ωB97X-D3(BJ) gives gaseous Ir(acac)(chd)⁻ (doublet, anion of: (acetylacetonato)(1,3-cyclohexadiene)iridium) a vibrational zero-point energy of 6.419 eV.

rev-vdW-DF2 predicts that Ni5P2 (P63cm, hexagonal) (remark: has imaginary modes) has an ω_max (no LO–TO splitting) of 432 cm^-1, a zero-point energy of 0.040 eV atom⁻¹ and a molar vibrational entropy at 298 K (per mole of formula units) of 201.1 J/(mol K).

binary-encounter-Bethe (BEB) theory on Hartree-Fock orbitals with an ωB97M-V threshold predicts that gaseous Ir(CO)3(NO) (name: tricarbonyl(nitrosyl)iridium) (remark: not checked against measurements; Hartree-Fock's electronic state may differ from DFT's) has a maximum total ionisation cross section by electron impact of 15.3 Å² and an electron energy at the ionization cross section maximum of 92 eV.

r2SCAN+rVV10 predicts that the ligand transfer O* + CF4 → O-CF3* + F*, which hands F to a top Hf atom (originally bonded to 6 O) on clean (-111)-oriented slab of monoclinic HfO2 (surface area of 1.31 nm² per cell) has a ZPE correction to the activation energy from the adsorbed state of -0.05 eV, a zero-point energy correction to the transition-state energy, relative to the separated reactants of -0.03 eV, a zero-point correction to the adsorption energy before reaction of 0.02 eV and a zero-point correction to ΔEr, infinitely separated reactants to product of 0.03 eV.

PBEsol on r2SCAN geometries gives a Mo interstitial (Mo_i) in WN (Pm-3m, cubic) (remark: not checked against measurements) a solution energy of Mo relative to bulk Mo of 0.03 eV.

r2SCAN+rVV10 gives a 5-layer stack of MoS2 in AbA BcB CbC BcB CaC stacking (sites lettered from the bottom, anions in capitals) (remark: not checked against measurements) a ΔV (electrostatic potential averaged over atomic sites, layer 5 − layer 4, counted from the bottom) of -61.8 mV and a sheet density of electrons donated by layer 4 to layer 5 above of 1.79 ×10¹² cm⁻².

r2SCAN with spin–orbit coupling predicts that LaRu4B4 (P42/n, tetragonal) (r2SCAN-optimized geometry) has an average Fermi velocity of 1.94 ×10⁵ m/s.

RPBE-D3//r2SCAN+rVV10 gives NH-adsorbed hydroxylated anatase TiO2 (001) surface, 4.7 terminal OH groups/nm² (coverage 0.78 per nm², reacted: NH2 (with H from the surface, on O)) (remark: not checked against measurements; the real surface's reconstruction is left out; other products may be lower) a reactive adsorption energy from the gas (negative if exothermic) of -2.13 eV.

r2SCAN+rVV10//rev-vdW-DF2 gives an adlayer of CHC on Al-terminated γ-TiAl(110) (1.37 nm² cell) (remark: not checked against measurements; the surface itself rearranges; at best metastable in rev-vdW-DF2; the slab's lower magnetic state isn't used) an E_f per adsorbate at 11.7 nm⁻² (average, referenced to CH4(g) and H2(g)) of 3.42 eV.

DFT (r2SCAN) gives Y/Nb co-doped tetragonal HfO2 (P42/nmc) with 12.5% Y and 12.5% Nb on the cation sites (cell and ions relaxed to zero stress, single Hf24Y4Nb4O64 SQS cell) (remark: not checked against measurements; the tetragonal cell is distorted, and is tetragonal only on average) a mean optical dielectric constant of 4.79.

RPBE on r2SCAN+rVV10 geometries predicts that a wurtzite-phase Al0.67Sc0.33N(0001) layer between two aluminum (111) contacts held at the same potential (8 cation planes thick, ordered alloy with zigzag chains of the rarer cation, fcc Al strained to fit the film, abrupt single-domain model, with 1/3 N removed and 1/3 O added for each outermost cation at its top interface, at the top electrode) (remark: the same calculation in r2SCAN+rVV10 missed its lab check; an electrode reconstructed; includes any change in the interface's bonding) has a Φn(P away from electrode) − Φn(P toward electrode) of 0.39 eV.

optB88-vdW//rev-vdW-DF2 gives CH3CH adsorbed on Si-terminated PtSi(011) (axes b < a < c) (remark: the same calculation in rev-vdW-DF2 missed its lab check) a reaction energy of formation from gaseous CH4 and gaseous H2 of 1.48 eV.

ωB97M-V//ωB97X-D3(BJ) predicts that the insertion WO2Cl2(g) + SiF2(g) → WO2(SiClF2)Cl(g) (remark: this method missed its lab check on transition metals' reaction enthalpies; a species has a lower, rearranged form) has a 298 K reaction enthalpy of -92.6 kJ/mol, a free enthalpy of reaction ΔrG at 100 °C and 1 bar of -34.2 kJ/mol, a free enthalpy of reaction ΔrG at 200 °C and 1 bar of -17.6 kJ/mol, a free enthalpy of reaction ΔrG at 300 °C and 1 bar of -1.1 kJ/mol and a free enthalpy of reaction ΔrG at 400 °C and 1 bar of 15.5 kJ/mol.

ωB97X-D3(BJ) gives gaseous Nb(CH3C(CH2)(CH3)N)(N(CH3)2)3 a net dipole moment of 1.50 D.

DFT (r2SCAN) predicts that a Zn atom (bonded to 4 O at 1.92 to 2.07 Å) in low-density non-crystalline InGaZnO4 (mass density 5.24 g/cm³) (melt-quench model no. 5, without defects) (remark: such values missed their lab check; a learned potential made the glass) has a ⁶⁷Zn NQCC (C_Q) of -15.6 MHz and a η (EFG) of 0.53.

r2SCAN + a Boltzmann size-effect model predicts that theta-TaN (monocrystalline with (10-10) top facet, current flow in the plane of that facet and normal to [0001], zero surface specularity) (remark: not checked against measurements; its bulk resistivity comes from a calculation that missed its lab check) has a ρ_film (5 nm, 295 K) of 190 micro-ohm cm, a ρ_film (10 nm, 295 K) of 120 micro-ohm cm and a ρ_film (20 nm, 295 K) of 79.9 micro-ohm cm.